crystal & case & functional & remark & result \\
\hline
magnesium- and germanium-codoped wurtzite GaN, with 8.33% and 8.33% of cation sites occupied, respectively & unstressed, disorder represented by a single Ga$_{40}$Mg$_4$Ge$_4$N$_{48}$ quasirandom cell & r2SCAN+rVV10 & - & volume per cation site 22.79 Å³; lattice constant ratio (c/a) 1.627; average internal cell parameter u, in units of c 0.3773 \\
amorphous InGaZnO_x (In/Ga/Zn molar ratio 1/3/6) & Ga atom (bonded to 4 O; 3.27 Å from the defect) at an O vacancy (charge 0; the missing O was bonded to 1 In and 2 Zn; nearest metals Zn at 1.6 Å, Zn at 1.7 Å, In at 1.9 Å, Zn at 3.0 Å and Zn at 3.0 Å) & HSE06 on r2SCAN geometries & such values missed their lab check; a learned potential made the glass & C_Q (e²qQ/h) of ⁷¹Ga 9.0 MHz \\
two-atom system of uncharged Ni and In in free space & lowest electronic state identified & scalar-relativistic r2SCAN & - & highest occupied one-electron energy level at an internuclear separation of 0.3 Å -3.44 eV; highest occupied one-electron energy level at an internuclear separation of 0.35 Å -3.28 eV; highest occupied one-electron energy level at an internuclear separation of 0.4 Å -6.27 eV; highest occupied one-electron energy level at an internuclear separation of 0.45 Å -5.97 eV; highest occupied one-electron energy level at an internuclear separation of 0.5 Å -5.18 eV; highest occupied one-electron energy level at an internuclear separation of 0.6 Å -4.31 eV \\
an isolated pair of neutral Br and I atoms & lowest electronic state found, relative to the separate atoms & scalar-relativistic PBE0 & not checked against measurements & interaction energy at a separation of 0.7 Å 926.7 eV; interaction energy at a separation of 0.8 Å 563.6 eV; interaction energy at a separation of 0.9 Å 351.6 eV; interaction energy at a separation of 1 Å 227.9 eV; interaction energy at a separation of 1.1 Å 152.2 eV; interaction energy at a separation of 1.2 Å 103.1 eV \\